1. Mg12Ba2Ge7 in P-3: r²SCAN theoretical band-gap energy 0.34 eV